Simulation summary

Calculations on wurtzite Al0.67Sc0.33N with 16.7% La on the cation sublattice ((0001) film, -1% epitaxial strain, one Al24Sc16La8N48 SQS supercell, single-domain state) with PBEsol (remark: not checked against measurements) yield a piezoelectric coefficient e33 of 2.04 C m⁻², a piezoelectric coefficient e31 of -0.76 C m⁻², a piezoelectric coefficient e15 of -0.61 C m⁻² and an e31,f of -2.00 C m⁻².